First-principles data

When LaCu8Zn4 (I4/mmm) is calculated with r²SCAN, the Im ε_inter at ħω = 3 eV is 9.6 and the Im ε_inter at ħω = 5 eV is 6.2.
We ran r²SCAN on Sr4MgNb3O12 (Im-3m) and found that its Im ε_inter at ħω = 0.5 eV is 0.75, its Im ε_inter at ħω = 0.75 eV is 0.00, its Im ε_inter at ħω = 1 eV is 0.00, its Im ε_inter at ħω = 1.25 eV is 0.03, its Im ε_inter at ħω = 1.5 eV is 0.17 and its Im ε_inter at ħω = 2 eV is 0.15.
When Ba2Ir3PtSn4 (P-4m2) is calculated with r²SCAN, the Im ε_inter at ħω = 0.5 eV is 68, the Im ε_inter at ħω = 0.75 eV is 49, the Im ε_inter at ħω = 1 eV is 37, the Im ε_inter at ħω = 1.25 eV is 23, the Im ε_inter at ħω = 1.5 eV is 17 and the Im ε_inter at ħω = 2 eV is 15.
We ran r²SCAN on LuCuGa2 (Cmcm, #63) and found that its Im ε_inter at ħω = 0.5 eV is 23, its Im ε_inter at ħω = 0.75 eV is 16, its Im ε_inter at ħω = 1 eV is 34, its Im ε_inter at ħω = 1.25 eV is 30, its Im ε_inter at ħω = 1.5 eV is 25 and its Im ε_inter at ħω = 2 eV is 26.
When Rb3Pb2CeS6 (C2/m, #12) is calculated with r²SCAN+rVV10, the Im ε_inter at ħω = 3 eV is 1.6 and the Im ε_inter at ħω = 5 eV is 8.5.
When Pd3In2Ga2 (Immm) is calculated with r²SCAN, the Im ε_inter at ħω = 0.5 eV is 27, the Im ε_inter at ħω = 0.75 eV is 33, the Im ε_inter at ħω = 1 eV is 18, the Im ε_inter at ħω = 1.25 eV is 17, the Im ε_inter at ħω = 1.5 eV is 18 and the Im ε_inter at ħω = 2 eV is 20.
When CuZnGa3 (C2/m, #12) is calculated with r²SCAN, the Im ε_inter at ħω = 3 eV is 10 and the Im ε_inter at ħω = 5 eV is 3.3.
We ran r²SCAN on HfPdAs (I4/mmm) and found that its Im ε_inter at ħω = 0.5 eV is 42, its Im ε_inter at ħω = 0.75 eV is 28, its Im ε_inter at ħω = 1 eV is 26, its Im ε_inter at ħω = 1.25 eV is 24, its Im ε_inter at ħω = 1.5 eV is 21 and its Im ε_inter at ħω = 2 eV is 18.
We ran r²SCAN on MgNb3Se6 (P6322) and found that its Im ε_inter at ħω = 0.5 eV is 0.33, its Im ε_inter at ħω = 0.75 eV is 0.01, its Im ε_inter at ħω = 1 eV is 0.01, its Im ε_inter at ħω = 1.25 eV is 0.16, its Im ε_inter at ħω = 1.5 eV is 0.31 and its Im ε_inter at ħω = 2 eV is 8.2.
We ran r²SCAN on NbRuPt2 (P4/mmm) and found that its Im ε_inter at ħω = 0.5 eV is 26, its Im ε_inter at ħω = 0.75 eV is 39, its Im ε_inter at ħω = 1 eV is 45, its Im ε_inter at ħω = 1.25 eV is 38, its Im ε_inter at ħω = 1.5 eV is 47 and its Im ε_inter at ħω = 2 eV is 46.
When ordered Ba0.5Ca0.5Mg5 (Pmmm, #47) is calculated with r²SCAN, the Im ε_inter at ħω = 3 eV is 5.3 and the Im ε_inter at ħω = 5 eV is 1.3.
When AgIn2GaSn (P4/nmm, #129) is calculated with r²SCAN, the Im ε_inter at ħω = 3 eV is 6.6 and the Im ε_inter at ħω = 5 eV is 1.9.
When Sr2Rh9B6 (P6/mmm) is calculated with r²SCAN, the Im ε_inter at ħω = 3 eV is 8.3 and the Im ε_inter at ħω = 5 eV is 7.5.
When Ba2Zn3In5 (P-4m2) is calculated with r²SCAN, the Im ε_inter at ħω = 0.5 eV is 69, the Im ε_inter at ħω = 0.75 eV is 30, the Im ε_inter at ħω = 1 eV is 22, the Im ε_inter at ħω = 1.25 eV is 18, the Im ε_inter at ħω = 1.5 eV is 26 and the Im ε_inter at ħω = 2 eV is 21.
We ran r²SCAN on PdCu3Al2 (C2/m, #12) and found that its Im ε_inter at ħω = 0.5 eV is 90, its Im ε_inter at ħω = 0.75 eV is 48, its Im ε_inter at ħω = 1 eV is 25, its Im ε_inter at ħω = 1.25 eV is 12, its Im ε_inter at ħω = 1.5 eV is 9.3 and its Im ε_inter at ħω = 2 eV is 8.3.
We ran r²SCAN on YPt2Al9 (I41/amd) and found that its Im ε_inter at ħω = 3 eV is 18 and its Im ε_inter at ħω = 5 eV is 7.1.
When Pd6Sn2Ge (P-62m) is calculated with r²SCAN, the Im ε_inter at ħω = 3 eV is 10 and the Im ε_inter at ħω = 5 eV is 6.8.
We ran r²SCAN on Y3Pd3Ag2 (P63/mcm) and found that its Im ε_inter at ħω = 3 eV is 8.9 and its Im ε_inter at ħω = 5 eV is 5.0.
We ran r²SCAN on Ba3Cu6Ga5 (Immm, #71) and found that its Im ε_inter at ħω = 0.5 eV is 90, its Im ε_inter at ħω = 0.75 eV is 55, its Im ε_inter at ħω = 1 eV is 40, its Im ε_inter at ħω = 1.25 eV is 28, its Im ε_inter at ħω = 1.5 eV is 20 and its Im ε_inter at ħω = 2 eV is 13.
When MgTiNi2Sn2 (R3m, #160) is calculated with r²SCAN, the Im ε_inter at ħω = 3 eV is 19 and the Im ε_inter at ħω = 5 eV is 9.6.
We ran r²SCAN on W3BC (Cmcm, #63) and found that its Im ε_inter at ħω = 3 eV is 16 and its Im ε_inter at ħω = 5 eV is 12.
When Ca2Rh3Al (R-3m, #166) is calculated with r²SCAN, the Im ε_inter at ħω = 0.5 eV is 58, the Im ε_inter at ħω = 0.75 eV is 49, the Im ε_inter at ħω = 1 eV is 42, the Im ε_inter at ħω = 1.25 eV is 34, the Im ε_inter at ħω = 1.5 eV is 23 and the Im ε_inter at ħω = 2 eV is 20.
We ran r²SCAN on Ni3Sn2As2 (R-3m, #166) and found that its Im ε_inter at ħω = 3 eV is 17 and its Im ε_inter at ħω = 5 eV is 9.9.
When V2W2Mo5 (P-1, #2) is calculated with r²SCAN, the Im ε_inter at ħω = 3 eV is 23 and the Im ε_inter at ħω = 5 eV is 19.
We ran r²SCAN on Zr2AgAl2 (P4/mbm, #127) and found that its Im ε_inter at ħω = 3 eV is 11 and its Im ε_inter at ħω = 5 eV is 8.4.
When La2AsSe (I41/amd) is calculated with r²SCAN+rVV10, the Im ε_inter at ħω = 0.5 eV is 3.7, the Im ε_inter at ħω = 0.75 eV is 0.99, the Im ε_inter at ħω = 1 eV is 0.40, the Im ε_inter at ħω = 1.25 eV is 0.23, the Im ε_inter at ħω = 1.5 eV is 0.26 and the Im ε_inter at ħω = 2 eV is 1.7.
When Zr3SiN (Cmcm, #63) is calculated with r²SCAN, the Im ε_inter at ħω = 0.5 eV is 42, the Im ε_inter at ħω = 0.75 eV is 34, the Im ε_inter at ħω = 1 eV is 30, the Im ε_inter at ħω = 1.25 eV is 28, the Im ε_inter at ħω = 1.5 eV is 22 and the Im ε_inter at ħω = 2 eV is 16.
When Sc3TaRh4 (P4/mmm, #123) is calculated with r²SCAN, the Im ε_inter at ħω = 3 eV is 9.6 and the Im ε_inter at ħω = 5 eV is 13.
When SrNiGe (C2/m) is calculated with r²SCAN, the Im ε_inter at ħω = 0.5 eV is 38, the Im ε_inter at ħω = 0.75 eV is 31, the Im ε_inter at ħω = 1 eV is 25, the Im ε_inter at ħω = 1.25 eV is 15, the Im ε_inter at ħω = 1.5 eV is 14 and the Im ε_inter at ħω = 2 eV is 11.
When ZrVB4 (P6/mmm, #191) is calculated with r²SCAN, the Im ε_inter at ħω = 0.5 eV is 16, the Im ε_inter at ħω = 0.75 eV is 23, the Im ε_inter at ħω = 1 eV is 34, the Im ε_inter at ħω = 1.25 eV is 41, the Im ε_inter at ħω = 1.5 eV is 27 and the Im ε_inter at ħω = 2 eV is 14.
When Ru2SiB2 (I4/mmm, #139) is calculated with r²SCAN, the Im ε_inter at ħω = 3 eV is 17 and the Im ε_inter at ħω = 5 eV is 14.
When Ca4Cu (C2/m) is calculated with r²SCAN, the Im ε_inter at ħω = 3 eV is 2.0 and the Im ε_inter at ħω = 5 eV is 2.3.